Simulation summary

DFT-r2SCAN gives Hf substituting for Zr in CoZrP2 in P4/nmm (25% Hf) a D(E) averaged from about 0.4 eV below to about 0.4 eV above E$_{F}$ of 0.577 states/eV per atom. optB88-vdW gives LiHg3 in P63/mmc (under +1.2% of biaxial strain in the (0001) plane) a D(E) averaged from about 0.4 eV below to about 0.4 eV above E$_{F}$ of 0.269 states/eV per atom. DFT-PBEsol gives orthorhombic NiSi in Pmmn a D(E) averaged from about 0.4 eV below to about 0.4 eV above E$_{F}$ of 0.283 states/eV per atom. revPBE predicts that orthorhombic Mo$_{2}$C in Pbcn has a D(E) averaged from about 0.4 eV below to about 0.4 eV above E$_{F}$ of 0.583 states/eV per atom. DFT-r2SCAN predicts that rhombohedral NbMoAl$_{10}$ in R-3 has a D(E) averaged from about 0.4 eV below to about 0.4 eV above E$_{F}$ of 0.205 states/eV per atom. DFT (LDA) gives a sheet of GaSbTe3 a D(E) averaged from about 0.4 eV below to about 0.4 eV above E$_{F}$ of 0.324 states/eV per atom. DFT (LDA) predicts that trigonal Hf$_{3}$SnS$_{8}$ in P-3m1 has a D(E) averaged from about 0.4 eV below to about 0.4 eV above E$_{F}$ of 0.169 states/eV per atom. GFN1-xTB (tight binding) gives neutral V$_\text{C}$ (site 2 of 4) in trigonal NbSi$_{3}$C$_{4}$ in P3m1 (calculated in a cell of 32 atoms) a D(E) averaged from about 0.4 eV below to about 0.4 eV above E$_{F}$ of 0.579 states/eV per atom. optB88-vdW gives Bi$_\text{Se}$ (site 1 of 2) in monoclinic Pt$_{2}$SSe$_{2}$Te in Pm (with 25% bismuth) a D(E) averaged from about 0.4 eV below to about 0.4 eV above E$_{F}$ of 0.285 states/eV per atom. vdW-DF-C09 predicts that a neutral vacant Te site (Va_Te) (site 8 of 8) in WTiMo2Te8 in P3m1, No. 156 (periodic cell with 36 atoms) has a D(E) averaged from about 0.4 eV below to about 0.4 eV above E$_{F}$ of 0.388 states/eV per atom. AM05 gives tetragonal LiCu$_{2}$P$_{2}$ in I4/mmm a D(E) averaged from about 0.4 eV below to about 0.4 eV above E$_{F}$ of 0.202 states/eV per atom. DFT-r2SCAN gives Nb$_{2}$InC MAX phase a D(E) averaged from about 0.4 eV below to about 0.4 eV above E$_{F}$ of 0.426 states/eV per atom. DFT-r2SCAN gives hexagonal CaCu$_{4}$Pt in P-6m2 a D(E) averaged from about 0.4 eV below to about 0.4 eV above E$_{F}$ of 0.293 states/eV per atom and an enthalpy of mixing ΔH$_{mix}$ from the P6/mmm end members CaCu$_{5}$ and CaPt$_{5}$ of -116.7 meV/atom. vdW-DF predicts that C15 YIr$_{2}$ has a D(E) averaged from about 0.4 eV below to about 0.4 eV above E$_{F}$ of 0.744 states/eV per atom. PW91 gives neutral Co$_\text{Ir}$ in rhombohedral IrCo in R-3m (32-atom supercell under -1.5% (0001) biaxial strain ({111} of the parent cubic lattice)) (remark: not the ground state) a D(E) averaged from about 0.4 eV below to about 0.4 eV above E$_{F}$ of 1.350 states/eV per atom, a spin polarization near E$_{F}$ of -20.29 %, a net spin magnetic moment per cell of 30.69 μB and a maximum site-projected spin moment of 1.674 μB. LAK gives monoclinic Ti$_{2}$TaGe$_{3}$ in P2/c a D(E) averaged from about 0.4 eV below to about 0.4 eV above E$_{F}$ of 0.513 states/eV per atom. DFT-r2SCAN gives neutral V$_\text{S}$ (site 2 of 4) in a sheet of HfZr$_{2}$TaS$_{8}$ (calculated in a cell of 24 atoms) (remark: doubtful) a D(E) averaged from about 0.4 eV below to about 0.4 eV above E$_{F}$ of 0.389 states/eV per atom. DFT (LDA) predicts that trigonal NbWS$_{4}$ in P-3m1 (remark: doubtful) has a D(E) averaged from about 0.4 eV below to about 0.4 eV above E$_{F}$ of 0.353 states/eV per atom. DFT-r2SCAN gives Al substituting for Sn (next to 4 Sn) in Sn3Si7 in I-4m2 (16.7% Al) a D(E) averaged from about 0.4 eV below to about 0.4 eV above E$_{F}$ of 0.119 states/eV per atom. rev-vdW-DF2 gives Te$_\text{As}$ in pyrite-type SiAs$_{2}$ (substituted fraction x = 1/16) a D(E) averaged from about 0.4 eV below to about 0.4 eV above E$_{F}$ of 0.228 states/eV per atom. DFT-r2SCAN predicts that a neutral Sn vacancy in Mg3Sn in P63/mmc (24-atom cell) has a D(E) averaged from about 0.4 eV below to about 0.4 eV above E$_{F}$ of 0.391 states/eV per atom. optB88-vdW gives HfTi3Si8 in C222 a D(E) averaged from about 0.4 eV below to about 0.4 eV above E$_{F}$ of 0.352 states/eV per atom. r2SCAN+D3(BJ) predicts that Sb$_\text{S}$ in hexagonal ZrSSe in P6$_{3}$mc (substituted fraction x = 1/8) (remark: doubtful) has a D(E) averaged from about 0.4 eV below to about 0.4 eV above E$_{F}$ of 0.305 states/eV per atom. DFT-PBE predicts that neutral V$_\text{Fe}$ in rhombohedral Fe$_{2}$O$_{3}$ in R-3c (calculated in a cell of 40 atoms) has a D(E) averaged from about 0.4 eV below to about 0.4 eV above E$_{F}$ of 0.738 states/eV per atom, a spin polarization near E$_{F}$ of -76.21 %, a net spin magnetic moment per cell of 18 μB and a maximum site-projected spin moment of 1.153 μB.